Within ωB97M-V//ωB97X-D3(BJ), the gas-phase DEA reaction SiOF + e⁻ → SiO + F⁻ (remark: not checked against measurements) is found to have a thermochemical reaction threshold ΔE(0 K) of 0.14 eV.
Within ωB97M-V without VV10//ωB97X-D3(BJ), gaseous AuCl(CO) (name: carbonylchlorogold) (remark: not checked against measurements) is found to have an orientationally averaged static electronic polarizability of 9.01 Å³.
Within HSE06 (relaxed in HSE06), substitutional N at the O site in a-InGaZnO with In:Ga:Zn = 1:3:2 (3-fold O site, pre-defect distances 1.86/1.89 Å to Ga and 2.19 Å to In) (remark: a learned potential made the glass; not checked against measurements, and a related check on crystals missed; one site in one model) is found to have a reaction energy ΔE for V_O (charge 0) + ½N2 → filled site (charge -1) with E_F at the conduction band minimum (negative if favourable) of -0.67 eV and a reaction energy ΔE for V_O (charge +2) + ½N2 → filled site (charge -1) with E_F at the conduction band minimum (negative if favourable) of -1.66 eV.
Within PBEsol on r2SCAN+rVV10 geometries, perovskite-phase SrTiO3 with La occupying 2 of the Sr sites and Ga occupying 2 of the Ti sites in 8 formula units (one quasi-random cell, stress-free, space group Amm2, pseudocubic axes a ≤ b ≤ c) (remark: not checked against measurements; its symmetry isn't settled) is found to have a site-averaged aa component of the Ti Born effective charge tensor of 6.93 e, an average Born effective charge of Ti along the b axis of 6.55 e, an average dynamical effective charge of titanium in the c direction of 6.55 e, a site-averaged aa component of the Ga Born effective charge tensor of 3.38 e, an average Born effective charge of Ga along the b axis of 4.13 e and an average dynamical effective charge of gallium in the c direction of 4.13 e.
An I atom (bonded to Hf, and to Ir of the surface; one of 3 alike) of intact adsorbed HfI4 on adsorbate-free Ir (111) facet (adsorbate coverage of 0.98 per nm²) was studied in r2SCAN+rVV10 (remark: partly dissociated, with a bond stretched by over 18%; at best metastable, as a reacted form is lower), where its interatomic distance between bonded I and Hf atoms equals 2.82 angstrom, its I–Ir(surf) bond length equals 2.80 angstrom and its height above the topmost non-hydrogen atom of the adsorbate-free surface equals 2.9 angstrom.
Within one-shot HSE06 on r2SCAN+rVV10 orbitals and geometries, a slab model of the tetragonal ZrO2 (112) surface (P42/nmc, free-standing, 8 cation layers) (3.6 × 3.6 × 5.2 Å cell setting, surface peroxide formed by adding 3 O per face per 37 Å² cell) (remark: not checked against measurements; the k-mesh can miss a band edge) is found to have an EA (bulk band edge, mean of both faces) of 3.64 eV.
Within r2SCAN+rVV10//rev-vdW-DF2, H(ads) on IrAl(110), Al/Ir-terminated (remark: the same calculation in rev-vdW-DF2 missed its lab check) is found to have a formation energy w.r.t. H2 gas of -0.73 eV.
Within rev-vdW-DF2, the elementary step CCHCHCHC(C)CHC* → CCHC(C)CHCHCC* + H* on CN-covered Ru(0001) with 2.0 preadsorbed CN per nm² (supercell area of 1.02 nm²) (remark: this method missed its lab check on clean surfaces' barriers) is found to have an intrinsic activation energy of the surface step, from the adsorbed reactant of 1.50 eV, a reverse E_a relative to isolated adsorbed products of 1.04 eV and a TS energy shift, covered minus clean surface, gas-referenced of 0.25 eV.
The reaction PH3(g) + H* → PH2* + H2(g) (exchange with a surface group; the two bonds swap partners) at a surface Ge atom on H-covered Ge(111) (1.25 nm² cell) was studied in HSE06-D3(BJ)//r2SCAN+rVV10 with a CCSD(T) cluster correction (remark: not checked against measurements), where its E_a from the adsorbed state equals 2.36 eV, its transition state energy with respect to the isolated reactants equals 2.16 eV, its E_a,rev (from adsorbed products) equals 2.59 eV and its energetic span of the reaction path, desorption included (largest rise from any state to a later one) equals 2.36 eV.
The reaction O-H* + Ru(EtCp)2 → O-Ru(EtCp)* + EtCpH (Ru(EtCp)2 = bis(ethylcyclopentadienyl)ruthenium) at a full inhibitor layer of pivalic acid (bound by tBuCOOH + OH* → C5H9O2* + H2O; 0.7 per nm²) on methylated amorphous SiO2 as a model for SiOCH, with 2.8 Si–CH3 nm⁻² and 1.4 OH nm⁻² (surface cell area 1.45 nm², p = 10 Pa) was studied in transition-state theory on rev-vdW-DF2//r2SCAN+rVV10 (remark: not checked against measurements; one patch of a glass that a learned potential made; the slab may have a lower form; with estimated vibrations), where its log10 of the site-normalized net reaction rate in s⁻¹ at 150 °C, with competing channels neglected equals -23.6, its log10 of the site-normalized net reaction rate in s⁻¹ at 250 °C, with competing channels neglected equals -18.5 and its log10 of the site-normalized net reaction rate in s⁻¹ at 350 °C, with competing channels neglected equals -15.4.
Within HSE06-D3//r2SCAN+rVV10, HCl adsorbed on fluorinated rutile TiO2(110) with 5.2 terminal and 5.2 bridging F per nm² (0.87 intact molecules per nm²) (remark: not checked against measurements; depends on the slab's thickness; the surface is metastable, as it has a lower form) is found to have an adsorption energy E_ads (negative = exothermic) of -0.25 eV.
one lithium atom on an unsupported, defect-free monolayer of GaSe was studied in r2SCAN+rVV10 (remark: not checked against measurements), where its barrier to cross the sheet from its landing position equals 0.96 eV.
near-interfacial V_O defect with one N atom added, a-Al2O3 on a-InGaZnO4 (2.0 Å deep in a-Al2O3, measured from interface 1) was studied in HISS (remark: one site in one model; includes a wider rearrangement of the stack; not checked against measurements), where its E_b(N) at constant q = +1 (vs. free N atom, E_b > 0 means bound) equals 4.11 eV and its E_b(N) at constant q = 0 (vs. free N atom, E_b > 0 means bound) equals 4.64 eV.
a free pair of neutral selenium and thallium atoms (lowest electronic state found, unrestricted calculation) was studied in scalar-relativistic r2SCAN, where its number of spin-up minus spin-down electrons with the atoms 0.35 Å apart equals 1, its number of spin-up minus spin-down electrons with the atoms 0.45 Å apart equals 3, its number of spin-up minus spin-down electrons with the atoms 0.5 Å apart equals 1, its number of spin-up minus spin-down electrons with the atoms 0.6 Å apart equals 1, its number of spin-up minus spin-down electrons with the atoms 0.7 Å apart equals 1 and its number of spin-up minus spin-down electrons with the atoms 0.8 Å apart equals 1.
Within rev-vdW-DF2, decomposition of surface-bound Cu(CH3C(O)CHC(CH2)O) to adsorbed Cu and adsorbed CH3C(O)CHC(CH2)O on copper (111) is found to have a breaking Cu-O bond distance at the TS of 2.58 angstrom, an imaginary frequency of the transition state (magnitude, rigid slab) of 46 cm-1, a Bader charge on the adsorbate in the transition state (net) of -0.83 e and a ΔE_ZPE‡ for the forward reaction of -0.03 eV.
Within r2SCAN on HSE06 geometries, substitutional F on the C site adjacent to a missing Si atom (F_C–v_Si) in 4H-silicon carbide (4H polytype, charge -2, spin 1/2, on the hexagonal site of Si and the quasi-cubic site of C, about C1 symmetry, nucleus: Si with 4 C at 1.84 to 1.89 Å, 1.84 Å from the atom with the most spin) is found to have a net spin within the atom's Voronoi cell of 0.005 electrons.